r2SCAN+rVV10 gives VSBr in P2₁/m (remark: the magnetic order is undecided) a magnetic moment per atom of 0.67 Bohr magnetons per atom. r2SCAN gives Zr5FeAu2 in P4mm (remark: the magnetic order is undecided) a magnetic moment per atom of 0.09 Bohr magnetons per atom. r2SCAN+rVV10 gives BiCu₄O₄ in P4/nmm a magnetic moment per atom of 0.00 Bohr magnetons per atom. r2SCAN gives WCuSi in Pnma a magnetic moment per atom of 0.00 Bohr magnetons per atom. r2SCAN+rVV10 predicts that Al₂GeSb₂ in Pmm2 has a magnetic moment per atom of 0.00 Bohr magnetons per atom. r2SCAN gives Ti₂Fe₂Co₂SnGe in P-4m2 a magnetic moment per atom of 0.00 Bohr magnetons per atom. r2SCAN gives CaMgCoSnS4 in Pm a magnetic moment per atom of 0.00 Bohr magnetons per atom. r2SCAN+U gives KSr₂Ni₂O₆ in P1 (remark: the magnetic order is undecided) a magnetic moment per atom of 0.18 Bohr magnetons per atom.